| Formula | System | Method | Remark | ΔH_298K for the reaction [eV] |
|---|---|---|---|---|
| the reaction MoH2(EtCp)2(g) + 7 N2H4(g) → Mo(s) + 14 HCN(g) + 17 H2(g) | - | CCSD(T) with measured sublimation enthalpies | - | 10.37 |
| reaction Ru(acac)3(g) + 3 CH3OH(g) → Ru(s) + 15/2 CH3CHO(g) + 3/2 CH2CO(g) | acac: acetylacetonate | ωB97M-V with measured sublimation enthalpies | this method missed its lab check | 3.31 |